{"formula": "MgAu2Zn", "sg": "I-4m2", "xc": "r2SCAN meta-GGA", "electronic density of states at the Fermi level N(EF) [per eV per atom]": 0.19}
{"formula": "trigonal In2VTi3C2", "sg": "P3m1", "xc": "r2SCAN meta-GGA", "electronic density of states at the Fermi level N(EF) [per eV per atom]": 0.31}
{"formula": "orthorhombic In9Ag4Sc11", "sg": "Cmmm", "xc": "r2SCAN meta-GGA", "electronic density of states at the Fermi level N(EF) [per eV per atom]": 0.58}
{"formula": "tetragonal Ru5Zr2GeB2", "sg": "P4/mbm", "xc": "r2SCAN meta-GGA", "electronic density of states at the Fermi level N(EF) [per eV per atom]": 0.34}